First-principles data

* monoclinic Al$_{7}$BN$_{8}$ [Cm], ruthenium at the boron position, alloy with ordered site occupancies: HSE06 emission linewidth at 300 K for hole capture by the -1 charge state 0.60 eV
* polar orthorhombic HfO$_{2}$ [Pca2$_{1}$], rhenium at the hafnium position: DD-RSH-CAM emission FWHM at 300 K for electron capture in charge state +1 0.87 eV
* tetragonal ordered Ge$_{0.25}$Si$_{0.75}$ [P$\bar{4}$m2], iron at the silicon position, ordered alloy, 2g site coordinated by 2 Si and 2 Ge, mean distance 2.38 Å: DD-RSH-CAM (remark: this method missed its lab check on levels) emission FWHM at 300 K for electron capture in charge state 0 0.19 eV
* cubic C [Fd$\bar{3}$m], lead on a lattice site: DD-RSH-CAM (remark: not converged with the cell's size) emission FWHM at 300 K for electron capture in charge state +1 0.39 eV
* zincblende BP [F$\bar{4}$3m], cobalt at the boron position: DD-RSH-CAM (remark: this method missed its lab check on levels) emission FWHM at 300 K for electron capture in charge state 0 0.25 eV
* B4C [Cm], interstitial W: HSE06 (remark: a lower state may be missing; a charge may not be stable; this method missed its lab check on levels) emission FWHM at 300 K for electron capture in charge state +1 0.28 eV
* β-Si$_{3}$N$_{4}$, phosphorus at the nitrogen position, Wyckoff position 6h, coordinated by 3 Si at 1.74 Å on average: DD-RSH-CAM emission FWHM at 300 K for electron capture in charge state +1 0.71 eV
* cubic Dy$_{2}$O$_{3}$ [Ia$\bar{3}$], tantalum interstitial: HSE06 (remark: a lower state may be missing; an unsure finite-size correction; a charge may not be stable; this method missed its lab check on levels) emission linewidth at 300 K for hole capture by the +4 charge state 0.69 eV
* 4H-SiC [P6$_{3}$mc], barium at the carbon position, Wyckoff 2b site, 4-fold coordinated by Si, mean neighbour distance 1.88 Å: HSE06 (remark: a charge may not be stable) emission linewidth at 300 K for hole capture by the +1 charge state 0.30 eV
* monoclinic ordered Ga$_{0.125}$Al$_{0.875}$N [Cm], phosphorus at the nitrogen position, ordered alloy structure, 2a position with a local environment of 3 Al and 1 Ga, site–neighbour distances averaging 1.91 Å: DD-RSH-CAM emission FWHM at 300 K for electron capture in charge state +1 0.55 eV
* CuAu-ordered GaAlAs2 [P-4m2], Bi on Ga's site, an ordered alloy: DD-RSH-CAM emission FWHM at 300 K for electron capture in charge state +1 0.22 eV
* cubic InP [F$\bar{4}$3m], platinum interstitial: DD-RSH-CAM (remark: a lower state may be missing; this method missed its lab check on levels) emission FWHM at 300 K for electron capture in charge state +1 0.25 eV
* B-Ta$_{2}$O$_{5}$, erbium at the tantalum position: DD-RSH-CAM emission FWHM at 300 K for electron capture in charge state -1 0.81 eV
* cubic BN, chromium interstitial: HSE06 (remark: a lower state may be missing; this method missed its lab check on levels) emission linewidth at 300 K for hole capture by the 0 charge state 0.70 eV
* rutile TiO$_{2}$, bromine at the oxygen position: HSE06 (remark: this method missed its lab check on levels) emission linewidth at 300 K for hole capture by the 0 charge state 0.64 eV
* monoclinic ordered Sc$_{0.125}$Al$_{0.875}$N [Cm], tungsten at the aluminum position, ordered alloy, Wyckoff position 2a, coordinated by 4 N at an average distance of 1.91 Å: HSE06 emission FWHM at 300 K for electron capture in charge state +2 0.62 eV
* yttrium aluminum garnet (Y$_{3}$Al$_{5}$O$_{12}$), tantalum interstitial: DD-RSH-CAM (remark: a lower state may be missing; an unsure finite-size correction; this method missed its lab check on levels) emission linewidth at 300 K for hole capture by the +4 charge state 0.82 eV
* alpha-AlF3 [R-3c], interstitial Cr: HSE06 (remark: a lower state may be missing; this method missed its lab check on levels) emission linewidth at 300 K for hole capture by the +1 charge state 0.82 eV
* corundum (Al$_{2}$O$_{3}$), magnesium interstitial: HSE06 (remark: a lower state may be missing; a charge may not be stable; this method missed its lab check on levels) emission linewidth at 300 K for hole capture by the +1 charge state 1.05 eV
* zincblende Ge$_{0.5}$Si$_{0.5}$, bromine at the germanium position: HSE06 (remark: a lower state may be missing) emission linewidth at 300 K for hole capture by the 0 charge state 0.25 eV
* 2H-MoS$_{2}$, rhenium at the molybdenum position: DD-RSH-CAM emission linewidth at 300 K for hole capture by the 0 charge state 0.24 eV
* polar orthorhombic ZrO$_{2}$, titanium at the zirconium position: HSE06 (remark: this method missed its lab check on levels) emission linewidth at 300 K for hole capture by the -1 charge state 0.70 eV
* cubic GaSb, silicon interstitial: HSE06 (remark: an unsure finite-size correction; a lower state may be missing; a charge may not be stable; this method missed its lab check on levels) emission linewidth at 300 K for hole capture by the +1 charge state 0.28 eV
* B-Nb2O5 [C2/c], Ga on Nb's site: DD-RSH-CAM emission FWHM at 300 K for electron capture in charge state -1 0.84 eV
* corundum-type Ga$_{2}$O$_{3}$, iron interstitial: HSE06 (remark: a lower state may be missing; this method missed its lab check on levels) emission FWHM at 300 K for electron capture in charge state +3 0.69 eV
* wurtzite BeO [P6$_{3}$mc], arsenic at the oxygen position: DD-RSH-CAM (remark: this method missed its lab check on levels) emission linewidth at 300 K for hole capture by the -1 charge state 0.88 eV
* ferroelectric LiNbO$_{3}$ [R3c], tungsten at the lithium position: DD-RSH-CAM (remark: an unsure finite-size correction) emission linewidth at 300 K for hole capture by the +4 charge state 0.84 eV
* 2H-WSe$_{2}$, rhenium at the tungsten position: HSE06 emission linewidth at 300 K for hole capture by the 0 charge state 0.28 eV
* bixbyite In2O3 [Ia-3], W on In's site, on the 24d site with 6 O neighbours at a mean 2.19 Å: HSE06 (remark: a lower state may be missing) emission linewidth at 300 K for hole capture by the +2 charge state 0.67 eV
* zinc-blende AlAs [F-43m], O on As's site: HSE06 (remark: a charge may not be stable; this method missed its lab check on levels) emission linewidth at 300 K for hole capture by the 0 charge state 0.40 eV
* zincblende AlP, antimony at the aluminum position: DD-RSH-CAM emission linewidth at 300 K for hole capture by the +1 charge state 0.35 eV
* 1T-HfS2 [P-3m1], W on Hf's site: HSE06 emission linewidth at 300 K for hole capture by the -1 charge state 0.35 eV